DFT results

Compound & Space group & Method & Heat of formation [eV/atom] \\
\hline
orthorhombic Al1 Ru2 Ti1 & #51 & r2SCAN meta-GGA & -0.81 \\